DFT (LDA) gives VW (Cmmm) a DOS near EF (about ±0.2 eV) of 0.846 states/eV per atom and a Fermi velocity averaged over the Fermi surface of 5.296 10⁵ m/s.

optB88-vdW predicts that Ca2Rh3Pd (R-3m) (on the lattice of Ca2Rh3Ni) has a DOS near EF (about ±0.2 eV) of 0.720 states/eV per atom.

AM05 gives Hf₂Ag (I4/mmm, No. 139) a DOS near EF (about ±0.2 eV) of 0.417 states/eV per atom and a Fermi velocity averaged over the Fermi surface of 4.693 10⁵ m/s.

DFT-PBEsol predicts that ScRuZn₂ (I4/mmm, No. 139) (on the lattice of YRuZn2) has a DOS near EF (about ±0.2 eV) of 0.448 states/eV per atom, a Fermi velocity averaged over the Fermi surface of 5.447 10⁵ m/s, a direction-averaged Drude plasma frequency of 4.761 eV, an intraband plasma frequency ωp (E ∥ ab) of 5.179 eV, a c-axis Drude plasma frequency of 3.789 eV and a ρ0λ averaged over transport directions of 12.54 10⁻¹⁶ Ω m².

MS-PBEl predicts that Nb4AsP3 (Pmm2) (-4.5% biaxial strain in the (001) plane) has a DOS near EF (about ±0.2 eV) of 0.188 states/eV per atom, an elastic strain energy of 77.56 meV/atom and a mean in-plane stress σ∥ (positive = tensile) of -16.92 GPa.

DFT-PBEsol predicts that YNiRh (P-6m2, No. 187) (on the lattice of YNiCu) (remark: doubtful: the average over energy may be far from the value at the Fermi level itself, and can even change the other way) has a DOS near EF (about ±0.2 eV) of 0.320 states/eV per atom.

DFT-PBEsol gives LaScGa₂ (P4/mmm, No. 123) (-1% uniaxial strain along [001]) a DOS near EF (about ±0.2 eV) of 0.597 states/eV per atom, a Fermi velocity averaged over the Fermi surface of 3.731 10⁵ m/s, an elastic strain energy of 0.627 meV/atom and a tension-positive uniaxial stress of -0.872 GPa.

DFT (r2SCAN) predicts that Zr₂VN₃ (Amm2, No. 38) has a DOS near EF (about ±0.2 eV) of 0.500 states/eV per atom, a direction-averaged Drude plasma frequency of 3.068 eV and a ρ0λ averaged over transport directions of 17.74 10⁻¹⁶ Ω m².

optB88-vdW gives Nb3V2Cr (Cmmm) (+2.4% biaxial strain in the (001) plane) a DOS near EF (about ±0.2 eV) of 1.419 states/eV per atom.

DFT (r2SCAN) predicts that Ga₂AlPSb₂ (I-4m2, No. 119) (on the lattice of Ga2AlAsSb2) has a DOS near EF (about ±0.2 eV) of 0.364 states/eV per atom.

hybrid DFT (HSE06) predicts that MoRu (Pmma, No. 51) has a DOS near EF (about ±0.2 eV) of 0.851 states/eV per atom and a Fermi velocity averaged over the Fermi surface of 4.273 10⁵ m/s.

rMS-RPBEl gives YScPdPt (Amm2, No. 38) (on the lattice of YScPdCu) a DOS near EF (about ±0.2 eV) of 0.689 states/eV per atom and a Fermi velocity averaged over the Fermi surface of 4.267 10⁵ m/s.

optB86b-vdW gives Ta3S2 (I4/mmm) a DOS near EF (about ±0.2 eV) of 0.455 states/eV per atom.

DFT (r2SCAN) predicts that MoAu₃Zn₂ (P4/mmm, No. 123) (on the lattice of MoRh3Zn2) has a DOS near EF (about ±0.2 eV) of 0.398 states/eV per atom, a direction-averaged Drude plasma frequency of 6.765 eV, an intraband plasma frequency ωp (E ∥ ab) of 7.394 eV, a c-axis Drude plasma frequency of 5.286 eV, a ρ0λ averaged over transport directions of 9.158 10⁻¹⁶ Ω m² and a resistivity–mean free path product in the basal plane of 8.010 10⁻¹⁶ Ω m².

HSE03+SOC predicts that Au₂AgAl (Cmmm, No. 65) (on the lattice of Au2AgZn) has a DOS near EF (about ±0.2 eV) of 0.302 states/eV per atom and a Fermi velocity averaged over the Fermi surface of 9.474 10⁵ m/s.

DFT (LDA) predicts that Pb₄CGe₃ (Amm2, No. 38) (remark: doubtful) has a DOS near EF (about ±0.2 eV) of 0.358 states/eV per atom.

hybrid DFT (HSE06) predicts that Hf₂Rh (P-3m1, No. 164) has a DOS near EF (about ±0.2 eV) of 1.032 states/eV per atom.

DFT-PBEsol gives Ti₂MoAl₂ (Amm2, No. 38) a DOS near EF (about ±0.2 eV) of 0.758 states/eV per atom, a direction-averaged Drude plasma frequency of 3.485 eV and a ρ0λ averaged over transport directions of 13.20 10⁻¹⁶ Ω m².

hybrid DFT (HSE06) predicts that NbAl₃ (P4/mmm, No. 123) has a DOS near EF (about ±0.2 eV) of 0.303 states/eV per atom and a Fermi velocity averaged over the Fermi surface of 8.467 10⁵ m/s.

DFT (r2SCAN) gives La₂PtAgZn₄ (Amm2, No. 38) a DOS near EF (about ±0.2 eV) of 0.510 states/eV per atom.

DFT (LDA) gives Si₄GeSn₃ (P2, No. 3) a DOS near EF (about ±0.2 eV) of 0.034 states/eV per atom.

DFT (LDA) predicts that BaIr₃B₂ (P6/mmm, No. 191) has a DOS near EF (about ±0.2 eV) of 0.204 states/eV per atom.

HISS+SOC gives AuInPd₂ (P4mm, No. 99) a DOS near EF (about ±0.2 eV) of 0.263 states/eV per atom.

DFT (r2SCAN) predicts that Mn₃MoRu₂ (P4/mmm, No. 123) (remark: doubtful) has a DOS near EF (about ±0.2 eV) of 0.723 states/eV per atom, a spin polarization around the Fermi energy of 58.08 % and a largest local magnetic moment (spin contribution) of 3.422 μB.

rSCAN gives HfTaW₂Mo₄ (P4/mmm, No. 123) a DOS near EF (about ±0.2 eV) of 0.566 states/eV per atom.

hybrid DFT (HSE06) predicts that InSc₂Hf (P4/mmm, No. 123) has a DOS near EF (about ±0.2 eV) of 0.775 states/eV per atom and a Fermi velocity averaged over the Fermi surface of 3.820 10⁵ m/s.

AM05 predicts that RbAg₅ (P6/mmm, No. 191) (remark: doubtful) has a DOS near EF (about ±0.2 eV) of 0.243 states/eV per atom.

DFT (LDA) gives L10 AuCu (+2% uniaxial strain along [100]) a DOS near EF (about ±0.2 eV) of 0.261 states/eV per atom and a Fermi velocity averaged over the Fermi surface of 11.22 10⁵ m/s.

DFT-PBEsol predicts that Ba₂CuAu (R3m, No. 160) (on the lattice of Ba2CuZn) has a DOS near EF (about ±0.2 eV) of 0.657 states/eV per atom, a Fermi velocity averaged over the Fermi surface of 3.571 10⁵ m/s, a direction-averaged Drude plasma frequency of 2.721 eV, an intraband plasma frequency ωp (E ∥ ab) of 2.828 eV, a c-axis Drude plasma frequency of 2.491 eV and a ρ0λ averaged over transport directions of 30.78 10⁻¹⁶ Ω m².

hybrid DFT (HSE06) predicts that Ti₃WAl₄ (C2, No. 5) has a DOS near EF (about ±0.2 eV) of 0.553 states/eV per atom.

DFT (LDA) predicts that FeNiP (P-62m) (+1.8% shear strain between [11-20] and [0001]) has a DOS near EF (about ±0.2 eV) of 0.715 states/eV per atom, a spin polarization around the Fermi energy of -66.39 % and a largest local magnetic moment (spin contribution) of 1.296 μB.

HSEsol gives Zr₃Cd₃Cu₂ (P-62m, No. 189) a DOS near EF (about ±0.2 eV) of 0.683 states/eV per atom.